Simulation summary

Nb$_{4}$WSe$_{10}$ (space group R3m)
functional: r2SCAN+rVV10
magnetization: 0.12 T
degree of spin polarisation at the Fermi energy: -67 %

Ta$_{4}$AlB (space group P4/mcc)
functional: r2SCAN meta-GGA
atomic volume: 15.3 Å^3/atom